DFT results

Crystal  Symmetry  Case  Theory  Remark  Result
NaCu2AsTe4  I-42m, #121  -  HSE06  -  V/N 29.8 Å3/atom
Cu5Al  F-43m, #216  -  MACE-MPA-0 (machine-learned potential)  -  formation energy 0.02 eV/atom
MgSnO3  P21/m, #11  +1.5% biaxial strain in the (001) plane  r²SCAN  -  calculated Eg^dir 2.352 eV
Sn7S2Se2Te3  C2/m, #12  -  optPBE-vdW  -  formation energy -0.41 eV/atom
RbK4CuO2Te  P4/mmm, #123  -  DD-r2SCANH  -  calculated energy band gap 3.86 eV
Zr2MoRh  Fm-3m, #225  -  r²SCAN  -  V/N 17.9 Å3/atom
normal spinel Mg2SnO4  Fd-3m  -  r²SCAN  -  max. Γ phonon freq. (computed cell) 728.0 cm-1
Cu2CdGeTe4  I-42m  at 2 GPa  vdW-DF3-opt2  -  V/N 27.8 Å3/atom
Y6SbO12  R-3, #148  -  HSE12s  -  calculated energy band gap 0.00 eV
CaPtGe  P63/mmc  -  r²SCAN  -  ρ0 × λ (∥ c) 14.52 10⁻¹⁶ Ω m²
Cs2GeF2Cl4  I4/mmm, #139  at 1 GPa  PBEsol  -  low-frequency dielectric constant 6.0
CoPt2NiSi2  R3m, #160  -  optB88-vdW  -  V/N 14.1 Å3/atom
SnGe5N8  F-43m  -  BEEF-vdW  -  calculated energy band gap 1.30 eV
AuGaTe2  I-42d, #122  -  PET-OMat-S (machine-learned potential)  -  bulk modulus B0 43 GPa
CdRhPdZn  F-43m, #216  -  PBEsol  -  V/N 14.9 Å3/atom
Y2CoGe  Amm2, #38  -  HSE06  without LO-TO splitting  highest Γ-point phonon frequency 229 cm-1
SrAgIn2  R3m, #160  -  PBEsol  -  lowest optical phonon frequency at Γ (imaginary shown as negative) 56.57 cm-1; phonon-limited in-plane resistivity ρab at 300 K 23.67 uOhm cm; phonon resistivity ρph parallel to c at T = 300 K 54.40 uOhm cm; total EPC strength λ 0.616; mean free path of electrons at 300 K 7.241 nm
Sr3TiAl2O9  P-3m1, #164  -0.5% biaxial strain in the (0001) plane  r²SCAN  -  V/N 11.2 Å3/atom
Ag2ZnGeS2Te2  Fmm2, #42  -  BEEF-vdW  -  formation energy -0.24 eV/atom
LaInO3  P21/m, #11  -  r²SCAN  -  formation energy -2.77 eV/atom
As2OSeS  P1, #1  -  HSE06  doubtful: the cells may differ in a second way, such as a distortion that only some of them made, so their differences needn't come from the stated change  lattice parameter along the a axis 4.632 Å; unit-cell parameter b 5.629 Å; lattice parameter c 9.650 Å; density ρ 3.818 g/cm^3
Ta3Mo3Pt2  R32, #155  -  WC  -  V/N 16.2 Å3/atom
RuIr  P3m1, #156  -  r2SCAN-L  doubtful: it includes the strain energy of another functional's geometry  formation energy 0.01 eV/atom
TaAuPtNi  I-4m2  -  PBEsol  -  θD from the mean sound velocity 299.2 K